Calculated properties

Q: What does PET-OMat-S (machine-learned potential) give for tetragonal AgLiIn$_2$Se$_4$ (I-4, no. 82)?
A: The atomic volume is 28.0 Å³/atom.

Q: What does rev-vdW-DF2+U give for orthorhombic LaFeSi$_3$ (Fmm2, no. 42)?
A: The atomic volume is 17.0 Å³/atom.

Q: What does DFT-HSE06 give for Ag2HgSnS2Se2 (Fmm2)?
A: The calculated E$_g$ is 0.66 eV.

Q: What does DFT (LDA) give for W2O2IBr3 (P1)?
A: The E$_{form}$ is -1.56 eV atom⁻¹.

Q: What does DFT-PBEsol give for monoclinic BiSbSe$_3$ (P2$_1$/m, no. 11) (remark: without LO-TO splitting)?
A: The top zone-centre optical mode is 196 cm^-1.

Q: What does DFT-HSE06 give for orthorhombic Mn$_2$Co$_3$Tl (Cmmm, no. 65) (remark: doubtful: it relaxed to a cell whose proportions differ from the given one's by over 8%)?
A: The E$_{form}$ is 0.00 eV atom⁻¹.

Task: estimate the DFT-PBEsol result for orthorhombic PtCuPTe$_2$ (Cmc2$_1$, no. 36).
Answer: DOS near E$_F$ (about ±0.2 eV) 0.227 states/eV per atom

Q: What does DFT-r2SCAN give for tetragonal Mg$_4$Zn$_3$O$_7$ (I4/mmm, no. 139) ((001) plane strained biaxially by -4.5%)?
A: The length of lattice vector a is 2.856 Å, the unit-cell parameter c is 31.06 Å, the mass density is 5.315 g cm⁻³, the mean nearest-neighbour distance is 2.019 Å, the shortest Zn–neighbor distance in the first coordination shell is 2.019 Å and the first-shell Zn bond distance (max.) is 2.325 Å.

Task: estimate the MACE-MPA-0 (machine-learned potential) result for CdHgZn4Se2Te4 (C2).
Answer: G$_{Hill}$ 17.93 GPa, isotropic Young's modulus in the Voigt–Reuss–Hill (VRH) scheme 47.34 GPa, highest phonon frequency at q = 0 for the cell used in the calculation 183.3 cm^-1, HgZn$_2$SeTe$_2$–CdZn$_2$SeTe$_2$ mixing energy (Imm2 endmembers as reference) -0.194 meV atom⁻¹, VRH Poisson's ratio 0.320 and polycrystalline longitudinal sound velocity 3.433 km s⁻¹

Task: estimate the GFN1-xTB (tight binding) result for trigonal Zr$_3$SSe$_5$ (P3m1, no. 156) (remark: doubtful: it relaxed to a cell whose proportions differ from the given one's by over 8%; without LO-TO splitting).
Answer: top zone-centre optical mode 254 cm^-1

Task: estimate the DFT-r2SCAN result for YFeO3 (R-3c) (remark: doubtful: the average over energy may be far from the value at the Fermi level itself, and can even change the other way).
Answer: DOS near E$_F$ (about ±0.2 eV) 0.107 states/eV per atom and degree of spin polarisation around E$_F$ -8.80 %

Q: What does GW (G₀W₀@r²SCAN) give for trigonal GaAl$_5$PAs$_5$ (P3m1, no. 156) (+2.4% (0001) biaxial strain, out-of-plane dimension fixed)?
A: The calculated E$_g$ is 2.02 eV.

Task: estimate the PBEsol+SOC result for tetragonal NaGaVO$_4$ (I-4, no. 82).
Answer: DOS near E$_F$ (about ±0.2 eV) 0.587 states/eV per atom, maximum local spin moment 0.909 μ_B and largest single-atom μ$_{orb}$ (magnitude) 0.030 μ_B

Q: What does HSE12s give for Nb2W3Co4 (P-3m1)?
A: The calculated E$_g$ is 0.00 eV.

Task: estimate the HSE12s result for orthorhombic CaLaZnIn (Imm2, no. 44).
Answer: atomic volume 28.6 Å³/atom

Q: What does DFT-PBEsol give for NiAs-type scandium monotelluride (-1% axial strain in the [1-100] direction)?
A: The lowest zone-center optical phonon frequency (negative if imaginary) is 119.9 cm^-1.